DFT results

Within r²SCAN+rVV10, against HSE06's band edges, Cu_Sr in Sr₅Sb₂O₂ (space group Ima2) is found to have an acceptor ionisation energy (EA − EV) of 0.20 eV and an ionisation energy of the defect's deepest level with respect to the closer band edge of 0.20 eV.

α-CdCrO₄ was studied in r2SCAN, where its bulk modulus B0 equals 59 GPa.

a (010)-oriented FeNi₅Al₂ surface (space group Pbam) was studied in r2SCAN, where its work function Φ equals 4.3 eV.

Within HSE06, δ-SrSiO₃ is found to have a calculated energy band gap of 6.3 eV.

Co₅Ni₇ (space group Cmmm) was studied in r2SCAN, where its average volume per atom equals 11 Å3/atom.

Within r²SCAN+rVV10, Co₂NbGa (space group P4/mmm) is found to have an E_f of -0.2 eV/atom.

Within r²SCAN+rVV10, Zn₂SiO₄-III (space group Pnma) is found to have a ρ_calc of 4.33 g/cc, a ΔE vs. competing phases of 14 meV per atom and a cohesive energy of 5.07 eV/atom. As measured, Zn2SiO4 (willemite, R-3) has a density of 3.9 g/cm³.

Within r²SCAN+rVV10, mullite-type Al₅O₆(BO₃) is found to have a shear modulus μ of 84 GPa and an E of 218 GPa. Experiment gives it a shear modulus of 85 GPa (ceramic, 99% dense) and a Young's modulus of 214 GPa (ceramic, 99% dense).